Calculated properties

According to HSE06, an interstitial H atom complexed with a missing B atom (H_i–v_B) in c-BN (0 charge state, spin-1, near-C_3v symmetry) has a net spin magnetization summed over all B sites of -0.03 electrons, a net spin magnetization summed over all H sites of 0.03 electrons and a net spin magnetization summed over all N sites of 2.00 electrons.